Relaxed structures from a DFT study of these cases:
- an In dangling bond (backed by two P and one O) with Si in place of the In near the interface of Al2O3 on In-terminated InP(001)
- an In dangling bond (backed by two P and one O) near the interface of Al2O3 on In-terminated InP(001)

They can include metastable forms and reference structures, such as a clean host or a free molecule. Learned potentials proposed many of the starting structures, and made any amorphous part.

A periodic cell (Al58HIn55O98P48Si, charge +2), relaxed in r2SCAN:
261
Lattice="11.8136 0 0 0 11.8136 0 0.3338 0.4991 31.6408" pbc="T T T"
In 6.443 5.721 0
In 0.492 0.142 0.07
O 7.902 10.872 0.105
In 8.976 3.065 0.158
In 2.745 3.32 0.224
In 11.496 6.303 0.167
In 6.063 0.043 0.426
In 8.917 9.241 0.91
In 2.919 9.091 0.994
P 4.512 4.758 1.545
P 7.402 1.783 1.704
P 10.28 4.654 1.7
P 1.533 1.72 1.819
P 1.347 7.41 1.845
P 7.305 7.494 1.762
P 10.64 10.789 1.864
P 4.54 10.639 2.031
In 5.886 3.279 3.14
In 8.955 0.313 3.2
In 11.809 3.199 3.185
In 3.057 6.074 3.213
In 8.834 6.097 3.249
In 0.038 9.111 3.311
In 2.964 0.33 3.378
In 5.961 8.989 3.363
P 4.532 1.777 4.74
P 1.539 4.62 4.684
P 7.375 4.639 4.744
P 10.353 7.581 4.714
P 7.492 10.57 4.68
P 10.357 1.777 4.757
P 4.412 7.58 4.79
P 1.545 10.557 4.796
In 5.989 0.22 6.16
In 11.83 0.245 6.187
In 2.994 3.181 6.205
In 8.871 3.203 6.235
In 0.069 6.123 6.152
In 5.937 6.12 6.226
In 8.917 9.087 6.189
In 2.991 9.092 6.273
P 1.521 1.696 7.682
P 7.42 1.686 7.708
P 4.46 4.643 7.705
P 10.403 4.674 7.679
P 1.5 7.591 7.708
P 7.429 7.621 7.679
P 4.505 10.581 7.693
P 10.377 10.56 7.685
In 2.992 0.221 9.149
In 11.864 3.176 9.145
In 8.935 6.163 9.132
In 8.902 0.206 9.161
In 5.931 3.162 9.161
In 2.99 6.113 9.156
In 5.953 9.08 9.156
In 11.831 9.078 9.157
P 10.396 1.686 10.632
P 7.454 4.665 10.59
P 4.487 7.569 10.635
P 1.499 10.556 10.637
P 4.445 1.698 10.666
P 1.52 4.651 10.664
P 10.382 7.609 10.692
P 7.432 10.534 10.662
In 8.93 3.204 12.044
In 2.951 9.019 12.041
In 5.947 0.215 12.085
In 11.84 0.205 12.124
In 2.967 3.166 12.138
In 6.013 6.122 12.084
In 11.881 6.125 12.14
In 8.882 9.064 12.157
P 7.463 1.733 13.52
P 4.439 10.487 13.484
P 1.429 1.742 13.641
P 4.573 4.609 13.576
P 10.374 4.642 13.613
P 10.343 10.563 13.645
P 7.446 7.54 13.685
P 1.517 7.619 13.655
In 2.945 11.954 14.883
In 8.859 0.287 15.049
In 3.099 6.108 14.959
In 5.935 9.119 15.001
In 5.996 3.097 15.058
In 11.675 8.954 15.128
In 11.657 3.116 15.176
In 9.04 6.134 15.162
P 4.676 1.32 16.355
P 1.767 4.422 16.368
P 1.35 10.655 16.403
P 4.596 7.522 16.545
P 7.315 10.687 16.485
P 10.293 1.623 16.833
P 7.598 4.397 16.787
P 10.529 7.395 16.789
In 3.114 2.683 17.637
In 2.899 9.062 17.567
In 8.907 9.092 17.591
Si 8.573 2.575 17.758
In 6.417 6.395 17.99
In 5.904 11.942 18.325
In 1.522 5.723 18.399
O 1.427 7.773 18.394
O 7.352 8.089 18.637
In 1.066 11.705 18.715
O 1.552 1.922 18.852
O 7.923 1.737 18.968
O 4.388 3.346 19.13
O 2.709 10.37 19.225
O 8.555 10.311 19.373
O 4.354 0.7 19.729
O 3.282 5.98 19.682
O 5.586 10.209 19.785
Al 0.81 8.346 19.901
O 11.133 9.25 19.941
Al 7.125 9.304 19.923
O 0.704 4.594 19.952
Al 4.57 4.819 20.006
O 5.996 5.865 19.971
Al 1.11 2.878 20.273
O 11.623 11.664 20.322
Al 10.029 10.722 20.352
Al 3.982 10.874 20.359
Al 4.404 2.248 20.732
Al 7.979 1.516 20.928
O 11.779 7.081 20.855
O 6.281 2.237 21.005
O 11.374 2.487 20.99
O 2.236 8.376 21.002
O 2.594 2.93 21.24
Al 3.052 6.856 21.203
O 9.505 0.527 21.266
Al 0.408 5.517 21.435
O 7.098 8.273 21.4
O 8.528 3.135 21.65
O 4.735 4.017 21.577
Al 6.168 6.739 21.553
Al 10.78 8.439 21.637
O 9.44 9.701 21.714
Al 11.342 0.842 21.879
O 3.167 10.665 21.983
O 7.28 11.98 22.048
Al 10.239 3.29 22.138
Al 6.675 3.698 22.101
O 2.089 5.657 22.125
O 4.511 6.928 22.122
O 4.284 1.153 22.295
O 10.847 4.942 22.381
O 6.877 5.458 22.547
O 1.23 0.933 22.564
Al 3.022 4.073 22.612
O 0.269 9.163 22.64
Al 2.092 9.299 22.571
O 9.72 7.442 22.659
Al 8.324 8.637 22.746
Al 5.941 1.032 22.813
Al 8.897 11.504 22.989
Al 2.843 12.154 23.004
O 10.773 11.511 23.245
O 10.948 2.296 23.417
O 6.462 2.655 23.512
Al 10.151 6.064 23.665
O 2.794 8.102 23.722
O 1.543 3.754 23.75
O 4.098 4.751 23.872
O 8.418 10.03 23.92
Al 1.023 2.054 23.985
Al 3.731 6.563 24.024
Al 11.736 10.29 24.01
O 8.758 1.147 24.097
O 7.506 7.727 24.053
O 1.755 10.363 24.21
Al 7.134 6.032 24.268
O 8.85 5.208 24.439
O 2.774 1.277 24.528
O 6.113 0.419 24.554
O 11.649 6.389 24.569
Al 7.267 1.75 24.788
Al 1.099 5.123 24.882
O 5.245 6.849 24.866
Al 10.225 1.63 25.081
Al 2.344 8.978 25.218
Al 8.092 8.97 25.341
O 12.019 1.409 25.4
Al 4.973 4.543 25.399
O 6.709 4.749 25.407
O 2.54 5.974 25.375
O 10.933 9.585 25.4
O 6.294 9.572 25.603
O 9.385 7.601 25.749
O 10.156 3.326 25.942
Al 8.453 4.135 25.895
Al 11.302 7.792 25.881
Al 3.645 1.4 26.08
O 4.57 2.955 26.126
Al 5.352 8.168 26.077
Al 6.028 11.25 26.051
O 7.762 2.505 26.233
O 3.669 8.749 26.326
O 0.987 4.28 26.446
O 1.187 8.331 26.352
O 9.663 0.47 26.452
O 4.511 11.806 26.719
O 8.537 9.733 26.923
Al 10.208 10.535 26.898
Al 0.699 0.977 27.004
O 4.445 5.318 27.003
Al 11.348 3.597 27.24
Al 2.57 5.081 27.162
O 11.051 6.541 27.185
Al 9.283 6.652 27.241
O 6.54 7.445 27.231
O 12.006 11.176 27.235
O 2.339 1.442 27.307
O 8.613 5.049 27.431
O 6.882 12.097 27.39
Al 8.375 1.288 27.581
Al 2.55 8.096 27.731
Al 4.776 3.636 27.899
O 11.477 1.998 28.03
O 1.88 6.435 28.095
Al 5.527 6.323 28.259
Al 7.624 8.861 28.281
O 3.034 3.789 28.371
O 10.772 9.422 28.413
O 4.128 7.553 28.495
Al 5.351 12.151 28.538
O 4.846 2.059 28.611
O 6.13 4.62 28.624
Al 12.042 6.141 28.557
O 6.049 9.683 28.617
O 8.546 2.677 28.742
O 8.809 7.476 28.668
O 11.636 4.435 28.813
O 1.962 9.525 28.834
Al 0.368 10.369 28.774
Al 3.028 1.913 28.948
Al 7.859 4.253 28.908
O 9.188 12.113 29.003
O 3.652 11.937 29.329
Al 10.619 1.234 29.418
Al 5.131 8.552 29.561
Al 9.986 8.401 29.688
O 11.437 7.116 29.807
O 8.445 9.544 29.781
O 6.08 7.088 29.916
O 11.758 11.72 29.891
Al 2.983 10.496 29.965
Al 8.03 11.218 29.997
O 6.427 12.027 30.011
O 1.7 2.155 30.139
Al 0.536 3.503 30.178
O 8.1 4.837 30.608
O 10.878 2.495 30.722
O 4.126 9.359 30.704
H 4.252 3.01 30.85
O 1.259 4.753 31.189
O 10.365 8.457 31.437
O 2.078 10.833 31.423

A periodic cell (Al58HIn55O98P48Si, charge +2), relaxed in r2SCAN:
261
Lattice="11.8136 0 0 0 11.8136 0 0.3338 0.4991 31.6408" pbc="T T T"
In 6.447 5.717 -0.002
In 0.494 0.148 0.063
O 7.9 10.874 0.099
In 8.978 3.062 0.154
In 2.746 3.314 0.216
In 11.502 6.297 0.161
In 6.062 0.044 0.42
In 8.914 9.238 0.895
In 2.918 9.093 0.989
P 4.516 4.748 1.545
P 7.408 1.777 1.703
P 10.285 4.648 1.698
P 1.538 1.715 1.818
P 1.353 7.405 1.842
P 7.311 7.487 1.762
P 10.642 10.779 1.859
P 4.547 10.633 2.03
In 5.889 3.268 3.139
In 8.958 0.3 3.196
In 11.811 3.189 3.182
In 3.059 6.065 3.209
In 8.839 6.086 3.247
In 0.037 9.101 3.306
In 2.967 0.319 3.376
In 5.964 8.978 3.36
P 4.537 1.762 4.743
P 1.543 4.606 4.685
P 7.381 4.624 4.746
P 10.361 7.564 4.716
P 7.497 10.555 4.682
P 10.362 1.761 4.756
P 4.418 7.566 4.79
P 1.55 10.542 4.796
In 5.991 0.201 6.161
In 11.834 0.227 6.185
In 2.997 3.165 6.205
In 8.875 3.183 6.235
In 0.072 6.101 6.156
In 5.94 6.103 6.225
In 8.92 9.067 6.188
In 2.996 9.074 6.273
P 1.526 1.676 7.685
P 7.427 1.662 7.714
P 4.465 4.624 7.708
P 10.406 4.648 7.688
P 1.511 7.565 7.711
P 7.434 7.599 7.683
P 10.386 10.536 7.685
P 4.512 10.558 7.7
In 2.997 0.199 9.15
In 8.932 6.135 9.137
In 8.906 0.173 9.161
In 5.935 3.139 9.161
In 11.867 3.148 9.152
In 2.998 6.09 9.166
In 11.84 9.05 9.153
In 5.961 9.055 9.164
P 10.403 1.643 10.639
P 7.449 4.639 10.603
P 1.51 10.522 10.636
P 4.456 1.672 10.669
P 1.524 4.625 10.671
P 4.5 7.542 10.652
P 10.388 7.583 10.69
P 7.444 10.501 10.677
In 8.925 3.16 12.036
In 2.975 3.137 12.139
In 6.012 6.09 12.114
In 11.88 6.102 12.14
In 2.972 9.005 12.051
In 5.955 12.001 12.089
In 11.845 11.965 12.128
In 8.894 9.023 12.168
P 7.464 1.703 13.534
P 4.466 10.461 13.504
P 1.452 1.68 13.623
P 4.551 4.587 13.604
P 10.386 4.585 13.595
P 7.475 7.497 13.717
P 1.531 7.59 13.65
P 10.347 10.514 13.676
In 2.971 11.928 14.906
In 3.08 6.087 15.003
In 5.96 9.088 15.021
In 8.87 0.265 15.064
In 5.984 3.065 15.063
In 11.71 3.07 15.135
In 11.749 8.944 15.136
In 8.993 5.98 15.162
P 4.62 1.369 16.398
P 1.661 4.476 16.392
P 1.387 10.63 16.429
P 4.609 7.508 16.546
P 7.336 10.663 16.505
P 10.308 1.62 16.824
P 7.564 4.378 16.814
P 10.494 7.333 16.759
In 2.912 9.005 17.612
Si 8.581 2.557 17.75
In 3.077 2.817 17.663
In 8.926 9.082 17.663
In 6.383 6.402 18.034
In 0.605 5.897 18.112
In 5.886 11.97 18.332
O 1.387 7.793 18.403
O 7.355 8.091 18.665
In 1.087 11.729 18.725
O 1.522 1.958 18.816
O 7.916 1.724 18.955
O 4.433 3.347 19.122
O 2.693 10.351 19.248
O 8.555 10.324 19.391
O 4.328 0.703 19.734
O 3.373 6.033 19.651
O 0.617 4.668 19.847
O 5.582 10.224 19.786
Al 0.843 8.403 19.922
Al 7.117 9.32 19.946
O 11.137 9.287 19.928
Al 4.567 4.841 19.992
O 6.064 5.821 20.005
Al 1.082 2.957 20.208
O 11.632 11.697 20.323
Al 10.039 10.754 20.362
Al 3.974 10.878 20.368
Al 4.396 2.268 20.718
O 11.755 7.117 20.813
Al 7.981 1.531 20.929
O 6.28 2.235 21.002
O 11.376 2.526 20.969
O 2.251 8.384 21.02
Al 3.078 6.85 21.136
O 2.563 2.988 21.185
O 9.51 0.55 21.262
Al 0.412 5.552 21.38
O 7.09 8.287 21.415
O 8.528 3.157 21.633
O 4.733 4.017 21.569
Al 6.162 6.745 21.567
Al 10.776 8.462 21.629
O 9.441 9.721 21.715
Al 11.353 0.882 21.878
O 3.175 10.678 21.996
O 7.283 11.991 22.045
Al 10.241 3.322 22.12
Al 6.661 3.719 22.087
O 2.078 5.672 22.076
O 4.505 6.95 22.139
O 4.272 1.189 22.289
O 10.859 4.973 22.354
O 1.238 0.96 22.561
Al 3.015 4.103 22.58
O 6.874 5.47 22.563
O 0.274 9.179 22.626
Al 2.105 9.304 22.582
O 9.724 7.462 22.656
Al 5.939 1.058 22.795
Al 8.326 8.652 22.753
Al 8.901 11.521 22.989
Al 2.845 12.173 23.005
O 10.779 11.531 23.238
O 10.95 2.316 23.396
O 6.467 2.674 23.5
O 1.55 3.776 23.739
Al 10.165 6.078 23.652
O 2.798 8.123 23.741
O 4.094 4.773 23.853
O 8.424 10.046 23.923
Al 1.034 2.079 23.979
Al 3.746 6.589 23.996
Al 11.739 10.305 24.001
O 8.76 1.165 24.09
O 7.512 7.741 24.061
O 1.752 10.377 24.214
Al 7.148 6.044 24.272
O 8.864 5.224 24.436
O 6.11 0.439 24.542
O 2.776 1.292 24.529
O 11.656 6.407 24.564
Al 7.266 1.769 24.776
Al 1.111 5.142 24.872
O 5.248 6.854 24.872
Al 10.229 1.646 25.069
Al 2.347 8.998 25.229
Al 8.097 8.985 25.345
O 12.022 1.432 25.39
Al 4.971 4.581 25.385
O 6.715 4.762 25.406
O 2.553 5.987 25.371
O 10.939 9.598 25.392
O 6.297 9.587 25.604
O 9.391 7.618 25.754
O 10.16 3.338 25.935
Al 8.458 4.146 25.89
Al 11.308 7.805 25.879
Al 6.03 11.268 26.038
Al 3.651 1.424 26.074
O 4.569 2.984 26.114
Al 5.356 8.18 26.077
O 7.765 2.516 26.225
O 3.675 8.768 26.335
O 9.67 0.482 26.442
O 0.992 4.296 26.436
O 1.191 8.346 26.36
O 4.516 11.827 26.713
O 8.544 9.748 26.926
Al 10.216 10.548 26.892
Al 0.704 0.992 26.992
O 4.453 5.339 27.004
Al 11.354 3.611 27.229
Al 2.578 5.098 27.151
O 11.059 6.549 27.18
Al 9.291 6.661 27.239
O 6.546 7.461 27.234
O 12.013 11.191 27.228
O 2.344 1.458 27.301
O 8.62 5.058 27.428
O 6.886 12.108 27.382
Al 8.38 1.298 27.57
Al 2.559 8.108 27.735
Al 4.782 3.655 27.886
O 11.483 2.011 28.023
O 1.89 6.447 28.093
Al 5.533 6.335 28.26
Al 7.636 8.869 28.283
O 3.039 3.804 28.364
O 10.784 9.431 28.408
Al 12.052 6.15 28.549
O 4.135 7.568 28.502
Al 5.357 12.171 28.529
O 4.852 2.076 28.597
O 6.137 4.632 28.621
O 6.067 9.694 28.632
O 8.555 2.684 28.736
O 8.819 7.483 28.668
O 11.642 4.446 28.807
O 1.971 9.541 28.834
Al 0.377 10.382 28.765
Al 3.035 1.931 28.94
Al 7.865 4.26 28.902
O 9.192 12.12 28.994
O 3.661 11.954 29.326
Al 10.622 1.245 29.407
Al 5.141 8.562 29.567
Al 10 8.408 29.683
O 11.452 7.125 29.802
O 8.462 9.553 29.783
O 6.086 7.095 29.921
O 11.763 11.732 29.884
Al 2.993 10.512 29.962
Al 8.033 11.225 29.988
O 6.434 12.045 30.004
O 1.708 2.167 30.136
Al 0.54 3.511 30.17
O 8.105 4.836 30.607
O 10.883 2.501 30.715
O 4.135 9.375 30.704
H 4.26 3.007 30.848
O 1.261 4.756 31.19
O 10.369 8.449 31.436
O 2.086 10.844 31.422

A periodic cell (Al58HIn55O98P48Si), relaxed in r2SCAN:
261
Lattice="11.8136 0 0 0 11.8136 0 0.3338 0.4991 31.6408" pbc="T T T"
In 6.452 5.718 -0.002
In 0.508 0.139 0.068
In 8.984 3.052 0.14
O 7.89 10.851 0.099
In 2.757 3.308 0.219
In 11.496 6.297 0.16
In 6.061 0.04 0.416
In 8.92 9.232 0.904
In 2.936 9.087 0.997
P 4.516 4.758 1.543
P 7.408 1.778 1.695
P 10.283 4.647 1.692
P 1.54 1.718 1.821
P 1.352 7.409 1.838
P 7.31 7.489 1.766
P 10.643 10.781 1.857
P 4.55 10.642 2.036
In 5.892 3.277 3.14
In 8.961 0.307 3.201
In 11.815 3.199 3.189
In 3.058 6.073 3.217
In 8.842 6.092 3.253
In 0.043 9.11 3.314
In 2.97 0.331 3.388
In 5.972 8.991 3.371
P 4.538 1.781 4.745
P 1.54 4.622 4.69
P 7.376 4.639 4.743
P 10.358 7.58 4.716
P 7.5 10.572 4.687
P 10.361 1.774 4.753
P 4.416 7.582 4.786
P 1.547 10.558 4.797
In 5.996 0.226 6.178
In 11.836 0.248 6.201
In 3 3.187 6.222
In 8.875 3.2 6.241
In 0.069 6.123 6.174
In 5.938 6.123 6.238
In 8.923 9.086 6.206
In 2.998 9.096 6.282
P 1.522 1.704 7.688
P 7.428 1.694 7.716
P 4.463 4.654 7.715
P 10.393 4.671 7.683
P 1.508 7.598 7.708
P 7.427 7.624 7.685
P 4.508 10.587 7.696
P 10.383 10.565 7.69
In 3.002 0.234 9.17
In 8.912 0.213 9.185
In 5.943 3.177 9.186
In 11.859 3.182 9.168
In 2.993 6.129 9.184
In 8.919 6.153 9.157
In 5.96 9.093 9.18
In 11.843 9.085 9.175
P 7.439 4.677 10.631
P 1.503 10.575 10.64
P 4.459 1.713 10.668
P 10.398 1.692 10.651
P 1.504 4.672 10.661
P 4.494 7.588 10.65
P 10.39 7.6 10.67
P 7.439 10.549 10.671
In 5.978 0.255 12.122
In 2.975 3.201 12.137
In 8.927 3.204 12.093
In 2.963 9.052 12.067
In 11.851 0.217 12.169
In 5.984 6.135 12.158
In 11.856 6.128 12.176
In 8.902 9.055 12.152
P 4.458 10.525 13.488
P 1.46 1.778 13.63
P 7.456 1.764 13.573
P 4.497 4.641 13.612
P 10.386 4.627 13.645
P 1.521 7.631 13.638
P 10.345 10.542 13.634
P 7.499 7.546 13.685
In 3.014 12.047 14.905
In 5.972 9.133 14.98
In 8.921 0.315 15.075
In 6.007 3.207 15.121
In 3.01 6.11 15.058
In 11.769 9.021 15.13
In 11.769 3.173 15.238
In 8.941 5.999 15.232
P 4.624 1.485 16.421
P 1.398 10.742 16.385
P 4.632 7.541 16.476
P 7.281 10.755 16.454
P 1.544 4.696 16.587
P 10.49 7.436 16.746
P 10.242 1.712 16.772
P 7.564 4.411 16.792
In 2.983 9.109 17.447
In 8.826 9.118 17.538
In 3.025 2.933 17.637
In 6.411 6.366 17.958
In 0.261 0.462 18.161
In 5.997 0.325 18.386
Si 8.852 2.828 18.442
O 1.485 7.957 18.351
In 0.476 6.167 18.454
O 7.311 8.095 18.598
O 1.484 2.026 18.767
O 7.863 1.567 19.048
O 4.415 3.318 19.132
O 2.659 10.152 19.298
O 8.589 10.271 19.346
O 4.309 0.675 19.73
O 3.323 5.978 19.663
Al 1.286 9.011 19.731
O 5.604 10.236 19.784
O 0.651 4.594 19.903
Al 7.115 9.294 19.902
Al 4.558 4.824 19.979
O 6.035 5.823 19.965
O 11.382 9.337 19.967
O 11.529 11.777 20.104
Al 1.087 2.918 20.223
Al 10.077 10.659 20.311
Al 3.954 10.839 20.309
O 11.698 6.947 20.622
Al 4.358 2.232 20.71
Al 7.956 1.456 20.949
O 11.379 2.469 21.001
O 6.246 2.181 21.054
Al 3.035 6.804 21.134
O 2.228 8.33 21.086
O 2.565 2.928 21.207
O 9.493 0.467 21.305
Al 0.4 5.495 21.391
O 7.115 8.24 21.374
Al 6.154 6.719 21.528
Al 10.927 8.339 21.485
O 4.725 4 21.565
O 9.527 9.557 21.596
O 8.506 3.079 21.696
Al 11.347 0.798 21.783
O 3.158 10.644 21.979
Al 10.232 3.261 22.134
Al 6.646 3.682 22.093
O 2.066 5.641 22.128
O 4.491 6.903 22.127
O 7.272 11.959 22.094
O 4.25 1.171 22.306
O 10.88 4.892 22.398
O 1.21 0.9 22.535
O 6.87 5.441 22.541
Al 3.023 4.063 22.576
O 9.819 7.391 22.62
Al 2.122 9.254 22.616
Al 8.425 8.572 22.669
O 0.3 9.063 22.66
Al 5.918 1.051 22.787
Al 8.912 11.515 22.987
Al 2.828 12.137 22.973
O 10.803 11.466 23.189
O 10.936 2.298 23.444
O 6.448 2.662 23.53
Al 10.191 6.027 23.643
O 1.567 3.714 23.752
O 2.841 8.097 23.778
O 8.493 9.987 23.847
Al 0.991 2.028 23.948
O 4.105 4.734 23.855
Al 3.77 6.552 23.962
O 7.564 7.705 24.012
Al 11.729 10.224 23.966
O 8.767 1.115 24.131
Al 7.164 6.017 24.239
O 1.743 10.328 24.228
O 8.875 5.194 24.439
O 2.756 1.225 24.522
O 6.099 0.423 24.556
O 11.67 6.358 24.586
Al 7.264 1.741 24.776
O 5.27 6.837 24.847
Al 1.13 5.094 24.858
Al 10.233 1.635 25.088
Al 2.358 8.969 25.245
Al 8.131 8.957 25.28
O 12.021 1.407 25.401
Al 4.982 4.542 25.376
O 6.722 4.75 25.403
O 2.567 5.943 25.374
O 10.95 9.565 25.399
O 6.319 9.564 25.569
O 9.403 7.59 25.746
Al 8.456 4.129 25.889
Al 11.322 7.763 25.867
Al 3.651 1.385 26.048
O 10.154 3.315 25.97
Al 5.37 8.162 26.04
Al 6.041 11.241 26.035
O 4.569 2.951 26.116
O 7.763 2.495 26.228
O 0.998 4.269 26.441
O 1.202 8.312 26.377
O 3.692 8.74 26.357
O 9.685 0.464 26.473
O 4.527 11.801 26.722
O 8.549 9.725 26.887
Al 10.228 10.519 26.875
Al 0.718 0.964 26.988
O 4.463 5.314 26.999
Al 2.583 5.075 27.134
Al 11.37 3.583 27.234
O 11.059 6.528 27.189
Al 9.294 6.642 27.229
O 6.529 7.451 27.233
O 12.029 11.164 27.233
O 2.357 1.43 27.296
O 8.608 5.047 27.429
O 6.898 12.081 27.389
Al 8.383 1.286 27.577
Al 2.565 8.075 27.743
Al 4.784 3.631 27.882
O 11.508 1.986 28.036
O 1.895 6.414 28.099
Al 7.628 8.86 28.245
Al 5.525 6.32 28.256
O 3.043 3.781 28.361
O 10.78 9.42 28.41
O 4.125 7.534 28.537
Al 5.358 12.146 28.519
O 4.861 2.057 28.607
O 6.128 4.62 28.635
Al 12.054 6.128 28.551
O 6.055 9.685 28.61
O 8.533 2.675 28.745
O 8.813 7.474 28.651
O 11.644 4.423 28.814
Al 0.383 10.355 28.766
Al 3.042 1.909 28.929
Al 7.857 4.255 28.901
O 1.974 9.512 28.85
O 9.194 12.122 29.021
O 3.661 11.933 29.323
Al 10.644 1.215 29.412
Al 5.148 8.55 29.561
Al 9.985 8.398 29.671
O 11.448 7.109 29.801
O 8.448 9.543 29.755
O 6.103 7.091 29.918
O 11.777 11.703 29.893
Al 2.999 10.494 29.966
Al 8.029 11.212 29.986
O 6.427 12.023 30.005
O 1.723 2.148 30.138
Al 0.553 3.491 30.168
O 8.111 4.836 30.605
O 10.897 2.479 30.718
O 4.152 9.367 30.709
H 4.278 2.994 30.866
O 1.27 4.739 31.187
O 10.356 8.444 31.424
O 2.1 10.835 31.43
